First-principles data

enargite-type Cu3SbS4(010) surface, CuSbS termination above S; DFT-r2SCAN; isotropic part of the surface stress tensor (positive for tension): 1.3 N/m
Rb2(OH)Br (P21/m), H_i, at the allowed chemical potentials that minimize its formation energy; r2SCAN+rVV10 with HSE06 band edges; defect formation energy of the +1 charge state for EF at the valence band edge: -1.80 eV; defect formation energy of the 0 charge state for EF at the valence band edge: 1.69 eV; defect formation energy of the -1 charge state for EF at the valence band edge: 6.00 eV
CaFe3O5 (Cmcm), (001) surface, ending in CaO over O, from the bulk band edges; DFT-HSE06; IP: 3.48 eV
Ni2MnTe6 (C2/m); r2SCAN+rVV10; out-of-plane distance between a layer's outermost nuclei: 3.15 Å; interlayer distance in the bulk crystal: 5.96 Å; d_min (interlayer, atom to atom): 3.71 Å
ordered Cd0.25Zn0.75Se (P-4m2), v_Zn, 2f position, fractional coordinates 0.5, 0.5, 0.26; r2SCAN+rVV10 with HSE06 band edges (remark: further charges may be stable); (−2/−1) thermodynamic transition level above the valence band edge: 0.87 eV; (−2/−1) thermodynamic transition level below the conduction band edge: 1.23 eV
RhRuS4(100) surface (P21/c), S termination above Rh; DFT-r2SCAN; work function φ: 4.71 eV
ScSeBr (Pmmn); r2SCAN+rVV10; computed minimum direct band gap: 1.80 eV
molybdenite (MoS2) (P63/mmc), N_i; r2SCAN+rVV10 with HSE06 band edges; (−1/0) thermodynamic transition level above the valence band edge: 0.66 eV; (−1/0) thermodynamic transition level below the conduction band edge: 0.81 eV
Si5O(PO4)6 (R-3), neutral P vacancy, P-rich; DFT-r2SCAN; unrelaxed defect formation energy: 16.19 eV; net magnetic moment change Δμ: 1 μB
monoclinic HfO2 (P21/c), Lu on Hf's site next to Ti on Hf's site; DFT-HSE06; magnetic moment (q = +2): 3 μB; magnetic moment (q = +1): 2 μB; magnetic moment (q = 0): 1 μB; magnetic moment (q = -1): 0 μB; magnetic moment (q = -2): 1 μB; magnetic moment (q = -3): 2 μB
YCoSi2(001) surface (Cmcm), YCoSi2 termination above YCoSi2; DFT-r2SCAN; isotropic part of the surface stress tensor (positive for tension): 2.3 N/m
InGaAs2, B migration by the interstitial mechanism, ordered zinc-blende, charge +1; RPA+ on HSE06's orbitals (remark: The program warned of gap_may_close); migration energy within the (0 0 1) plane: 1.00 eV
B2S3(101) surface (P21/c), S (out of BS) termination above B (out of BS), S, BS, B4S6, BS, S, BS, BS and S; r2SCAN+rVV10; vertical relaxation of surface sulfur (negative towards the centre of the slab): -0.03 Å
wurtzite GaN (P63mc), F_N-Si_Ga associate; DFT-HSE06; (+1/+3) thermodynamic transition level above the valence band edge: 2.06 eV; (+1/+3) thermodynamic transition level below the conduction band edge: 1.14 eV
Y2O2.938Se0.062 (Ia-3), random alloy; DFT-HSE06; computed band gap with SOC: 4.41 eV
Zr3RuO(010) surface (Cmcm), half a layer of O termination above Zr; DFT-r2SCAN; γ_surf: 1.43 J m⁻²
SrCaSi (Pnma), (101) surface, ending in SrSi over Sr; DFT-r2SCAN; vertical relaxation of surface silicon (negative towards the centre of the slab): -0.27 Å; vertical relaxation of surface strontium (negative towards the centre of the slab): 0.18 Å
Zr3TiZn8 (R3m), (10-11) surface, ending in Zn over Zr, 3 Zn and Ti; DFT-r2SCAN; work function φ: 3.99 eV
Y3IrO6 (R-3), Mg_Y; r2SCAN with HSE06 band edges (remark: further charges may be stable); (−1/0) thermodynamic transition level above the valence band edge: 0.96 eV; (−1/0) thermodynamic transition level below the conduction band edge: 2.89 eV
Ag2BeSiSe4(001) surface (I-4), half a layer of AgBe termination above 2 Se, from the bulk band edges; DFT-HSE06; electron affinity (EA): 4.10 eV
C9H10AgNO2(012) surface (P21), H (out of CNH3) termination above H, C (out of CH2), C, 2 H, H (out of CH4), C, OH, ONH, half a layer of C, Ag2C2 (out of Ag2C3H2), C2O, CH, CNH2 (out of CNH3) and 2 H, from the bulk band edges; DFT-HSE06; IP: 5.87 eV
Cu2Hg0.75Mn0.25SiSe4 (Pmn21), random alloy; DFT-r2SCAN; average magnitude of the local Mn spin moment (atomic spheres): 4.29 μB
cuspidine (Ca4Si2O7F2), F_i; r2SCAN with HSE06 band edges; ZPL energy for electron capture by the 0 charge state: 4.17 eV; relaxation energy E_rel (electron capture, initial charge 0): 1.99 eV; mean phonon energy ħω for electron capture at q = 0: 70 meV; lower limit of the Huang-Rhys parameter for electron capture at q = 0: 28.3; classical barrier for nonradiative electron capture in the 0 charge state: 0.60 eV; PL peak position for radiative electron capture by the 0 charge state: 2.19 eV
ZnIn2SnP4 (I-42m), v_Zn; DD-RSH-CAM (remark: further charges may be stable); (0/+2) thermodynamic transition level above the valence band edge: 0.61 eV; (0/+2) thermodynamic transition level below the conduction band edge: 0.91 eV; (−2/0) thermodynamic transition level above the valence band edge: 0.68 eV; (−2/0) thermodynamic transition level below the conduction band edge: 0.84 eV